trigonal BeCdHgSe3 [P3m1, no. 156], (11-20)-oriented surface, 4.1 Å film by DFT-PBEsol -> calculated smallest direct gap 2.010 eV
monoclinic MgCd2Zn3O6 [Cm, no. 8], neutral V_Cd (site 1 of 2), 36-atom cell by DFT-PBE -> net spin moment of the cell 2 μB, largest spin moment on one atom 0.300 μB